{"compound": "pair of neutral Y and Sb atoms in vacuum", "system": "lowest-energy electronic solution found, vs. two non-interacting atoms", "method": "scalar-relativistic PBE0", "remark": "not checked against measurements", "interatomic potential at 2.2 Å [eV]": -0.363, "interatomic potential at 2.4 Å [eV]": -1.912}
{"compound": "pair of neutral Mg and Sb atoms in vacuum", "system": "lowest-energy electronic solution found, vs. two non-interacting atoms", "method": "scalar-relativistic PBE0", "remark": "not checked against measurements; the basis may hold a barely bound electron too tightly", "interatomic potential at 0.4 Å [eV]": 2200.0}
{"compound": "pair of neutral In and Pt atoms in vacuum", "system": "lowest-energy electronic solution found, vs. two non-interacting atoms", "method": "scalar-relativistic ωB97M-V", "remark": "not checked against measurements; lacks spin-orbit coupling, which matters here", "interatomic potential at 1.8 Å [eV]": 5.865, "interatomic potential at 2 Å [eV]": -0.034, "interatomic potential at 2.2 Å [eV]": -2.240}
{"compound": "pair of neutral Ga and Zr atoms in vacuum", "system": "lowest-energy electronic solution found, vs. two non-interacting atoms", "method": "scalar-relativistic LDA", "remark": "not checked against measurements", "interatomic potential at 2.2 Å [eV]": -1.842, "interatomic potential at 2.4 Å [eV]": -2.522}
{"compound": "an isolated pair of neutral F and Si atoms", "system": "lowest electronic state found, relative to the separate atoms", "method": "scalar-relativistic PBE0", "remark": "not checked against measurements", "interatomic potential at 1.4 Å [eV]": -5.034}
{"compound": "pair of neutral Mg and Pt atoms in vacuum", "system": "lowest-energy electronic solution found, vs. two non-interacting atoms", "method": "scalar-relativistic Hartree-Fock", "remark": "not checked against measurements; lacks spin-orbit coupling, which matters here", "interatomic potential at 1.5 Å [eV]": 12.65, "interatomic potential at 1.6 Å [eV]": 7.987, "interatomic potential at 1.8 Å [eV]": 2.900, "interatomic potential at 2 Å [eV]": 0.784, "interatomic potential at 2.2 Å [eV]": -0.376}
{"compound": "pair of neutral F and Ni atoms in vacuum", "system": "lowest-energy electronic solution found, vs. two non-interacting atoms", "method": "scalar-relativistic Hartree-Fock", "remark": "not checked against measurements", "interatomic potential at 0.4 Å [eV]": 968.5, "interatomic potential at 0.45 Å [eV]": 671.7, "interatomic potential at 0.5 Å [eV]": 476.3, "interatomic potential at 0.6 Å [eV]": 256.7, "interatomic potential at 0.7 Å [eV]": 149.4, "interatomic potential at 0.8 Å [eV]": 90.92}
{"compound": "pair of neutral Mn and I atoms in vacuum", "system": "lowest-energy electronic solution found, vs. two non-interacting atoms", "method": "scalar-relativistic PBE0", "remark": "not checked against measurements", "interatomic potential at 0.7 Å [eV]": 648.8, "interatomic potential at 0.8 Å [eV]": 404.1, "interatomic potential at 0.9 Å [eV]": 260.8, "interatomic potential at 1 Å [eV]": 169.8, "interatomic potential at 1.1 Å [eV]": 109.7, "interatomic potential at 1.2 Å [eV]": 72.44}
{"compound": "pair of neutral Ag and I atoms in vacuum", "system": "lowest-energy electronic solution found, vs. two non-interacting atoms", "method": "scalar-relativistic Hartree-Fock", "remark": "not checked against measurements", "interatomic potential at 0.8 Å [eV]": 709.5, "interatomic potential at 0.9 Å [eV]": 455.1, "interatomic potential at 1 Å [eV]": 290.9, "interatomic potential at 1.1 Å [eV]": 184.4, "interatomic potential at 1.2 Å [eV]": 117.6, "interatomic potential at 1.3 Å [eV]": 75.67}
{"compound": "pair of neutral Sn and Bi atoms in vacuum", "system": "lowest-energy electronic solution found, vs. two non-interacting atoms", "method": "scalar-relativistic MP2", "remark": "not checked against measurements; lacks spin-orbit coupling, which matters here", "interatomic potential at 2 Å [eV]": 2.757, "interatomic potential at 2.2 Å [eV]": -0.524, "interatomic potential at 2.4 Å [eV]": -1.749}
{"compound": "pair of neutral Ne and Sb atoms in vacuum", "system": "lowest-energy electronic solution found, vs. two non-interacting atoms", "method": "scalar-relativistic PBE0", "remark": "not checked against measurements", "interatomic potential at 1.8 Å [eV]": 3.979, "interatomic potential at 2 Å [eV]": 2.468, "interatomic potential at 2.2 Å [eV]": 1.376, "interatomic potential at 2.4 Å [eV]": 0.758, "interatomic potential at 2.6 Å [eV]": 0.411, "interatomic potential at 2.8 Å [eV]": 0.218}
{"compound": "pair of neutral Be and La atoms in vacuum", "system": "lowest-energy electronic solution found, vs. two non-interacting atoms", "method": "scalar-relativistic Hartree-Fock", "remark": "not checked against measurements", "interatomic potential at 1.5 Å [eV]": 9.156, "interatomic potential at 1.6 Å [eV]": 6.657, "interatomic potential at 1.8 Å [eV]": 3.321, "interatomic potential at 2 Å [eV]": 1.554, "interatomic potential at 2.2 Å [eV]": 0.568, "interatomic potential at 2.4 Å [eV]": -0.017}
{"compound": "pair of neutral H and Pt atoms in vacuum", "system": "lowest-energy electronic solution found, vs. two non-interacting atoms", "method": "scalar-relativistic CCSD(T)", "remark": "not checked against measurements", "interatomic potential at 0.07 Å [eV]": 8430.9, "interatomic potential at 0.1 Å [eV]": 4795.4, "interatomic potential at 0.125 Å [eV]": 3275.5, "interatomic potential at 0.15 Å [eV]": 2337.2, "interatomic potential at 0.2 Å [eV]": 1294.5, "interatomic potential at 0.25 Å [eV]": 788.2}
{"compound": "pair of neutral La and Ta atoms in vacuum", "system": "lowest-energy electronic solution found, vs. two non-interacting atoms", "method": "scalar-relativistic PBE0", "remark": "not checked against measurements", "interatomic potential at 0.4 Å [eV]": 8654.8, "interatomic potential at 0.45 Å [eV]": 5971.8, "interatomic potential at 0.5 Å [eV]": 4266.9, "interatomic potential at 0.6 Å [eV]": 2331.4, "interatomic potential at 0.7 Å [eV]": 1330.2, "interatomic potential at 0.8 Å [eV]": 786.9}
{"compound": "pair of neutral Ru and Pd atoms in vacuum", "system": "lowest-energy electronic solution found, vs. two non-interacting atoms", "method": "scalar-relativistic CCSD(T)", "remark": "not checked against measurements", "interatomic potential at 1.6 Å [eV]": 9.697}
{"compound": "an isolated pair of neutral Li and Zn atoms", "system": "lowest electronic state found, relative to the separate atoms", "method": "scalar-relativistic CCSD(T)", "remark": "not checked against measurements", "interatomic potential at 0.7 Å [eV]": 72.63, "interatomic potential at 0.8 Å [eV]": 44.75, "interatomic potential at 0.9 Å [eV]": 28.72, "interatomic potential at 1 Å [eV]": 19.30, "interatomic potential at 1.1 Å [eV]": 13.52, "interatomic potential at 1.2 Å [eV]": 9.766}